Compound, Space group, Functional, Remark, Mixing energy relative to HgZn₂S₂Se and HgMg₂S₂Se in the R3m structure [meV/atom]
Hg₂Mg₃ZnS₄Se₂, Pm, rev-vdW-DF2+U, doubtful: it includes the strain energy of another functional's geometry, 5.620